| Formula | Case | Theory | Remark | Ga 2p core-level shift (CLS) from the mean Ga binding energy in the pristine film [eV] |
|---|---|---|---|---|
| low-density amorphous InGaZnO₄ (5.24 g/cm³) | Ga atom (with a share of the trapped electrons; neighbours O at 1.85, 1.96 and 2.06 Å; nearest metal Zn at 2.41 Å; 1.71 Å from the defect) at an O vacancy (charge 0; the missing O was bonded to 2 Ga and 1 Zn; nearest metals Ga at 1.7 Å, Ga at 1.8 Å, Zn at 1.9 Å, Zn at 2.9 Å and Zn at 3.6 Å) | LAK ΔSCF on r²SCAN geometries | not checked against measurements; a learned potential made the glass | -0.44 |